According to HSE06, Nb on W's site in free-standing monolayer WSSe (Janus 2H) (remark: such sites, shapes and spins missed their lab check) has a distance from the Nb atom to its nearest neighbour, S (charge -1) of 2.45 Å and a Bader charge of the Nb atom (charge -1) of 1.58 e.
At the HSE06 level, Nb_Mo–V_S complex in free-standing monolayer 2H-MoS2 (remark: such sites, shapes and spins missed their lab check) shows a distance from the Nb atom to its nearest neighbour, S (charge -1) of 2.42 Å and a Bader charge of the Nb atom (charge -1) of 1.59 e.